Simulation summary

According to r2SCAN, AuIn (Pnma) has a near-Fermi-level density of states (DOS, window half-width ≈ 0.4 eV) of 0.299 states/eV per atom.

According to HSE06, Pd5 Ta1 (C2/m, #12) has a calculated band-gap energy of 0.00 eV.

According to RPA@r2SCAN, As1 In1 S1 Zn1 (R3m, #160) has a formation energy per atom of -0.59 eV atom⁻¹.

According to LAK, Pt1 W1 (Pmma, #51) has a near-Fermi-level density of states (DOS, window half-width ≈ 0.4 eV) of 0.523 states/eV per atom.

At the LDA level, C1 Hg1 N2 (R-3m, #166) shows a m$_{e}$* of 0.53 m_e.

According to r2SCAN, C3 Nb2 Ta2 (R3m, #160) (m/n superlattice, m = 4, n = 4) has a formation energy per atom of -0.73 eV atom⁻¹.

According to PBEsol, CrAs2 (P63/mmc) has a reflectance R at λ = 589 nm of 49.46 %, an index of refraction n for 589 nm light of 4.822, an Im(ñ) at 589 nm of 2.065, an index of refraction n for 193 nm light of 1.056 and an Im(ñ) at 193 nm of 2.617.

At the PET-OMat-S (machine-learned potential) level, CoNi3Al2 (Cm) shows a compression modulus of 161 GPa.

According to r2SCAN, alpha-PtO$_{2}$ (P-3m1, #164) has a m$_{e}$* of 0.87 m_e.

At the MACE-MPA-0 (machine-learned potential) level, Co2 Fe1 Pd8 Pt1 (Pm, #6) shows a mean atomic volume of 14.6 Å^3/atom.

According to PBEsol, Cu2 K1 Na1 Te2 (P-3m1, #164) has a reciprocal of the direction-averaged inverse hole effective mass of 0.165 m_e, a polycrystalline shear modulus in the Voigt-Reuss-Hill approximation of 20.26 GPa, a VRH Young's modulus of 50.84 GPa, an elastic constant C$_{11}$ of 103.2 GPa, an elastic constant C$_{12}$ of 41.87 GPa and an elastic constant C$_{13}$ of 13.29 GPa.

At the PET-MAD-S 1.6 (machine-learned potential) level, Cs1 Cu2 Rb1 S1 Se1 (Cm, #8) (m/n superlattice, m = 2, n = 2) shows a mean atomic volume of 33.5 Å^3/atom.